According to HSE, PrB2O4Cl (P-1, #2) (remark: 4f levels left out) has a calculated minimum direct energy gap of 6.61 eV.
At the r2SCANh level, MgZnBe2Se4 (Pm, #6) shows a calculated minimum direct energy gap of 3.63 eV, a density of 4.26 g/cm3 and a formation energy ΔEcp relative to the most competing phases of 49 meV per atom.